With r2SCAN+rVV10 shifted to the HSE06 gap, we obtain for Cs₂CaThS₄ (P2/m) an onset of direct absorption at 1 per μm of 3.50 eV, a computed onset above band gap of 0.53 eV, an onset of direct absorption at 10 per μm of 3.97 eV, a direct absorption at 589 nm of 0.00 per μm and an efficiency of an ideal solar cell 0.5 μm thick by direct absorption of 1.6 %.